DFT results

We ran PET-OMat-S (machine-learned potential) on a neutral Mg-site vacancy (VMg) (site 3 of 4) in MgS in #186 (in the sulfur-rich limit, using a cell of 64 atoms) and found that its formation enthalpy is 2.41 eV.
We ran DFT (PBEsol) on the (11-20) rhombohedral GeSe surface (11.7 Å thick film) and found that its E_surf is 0.37 J/m^2.